First-principles data

Formula, Space group, Theory, ΔE_f [eV atom⁻¹]
GaScIn2N4, Cmmm, r2SCAN+D3(BJ)-ATM+SOC, -0.53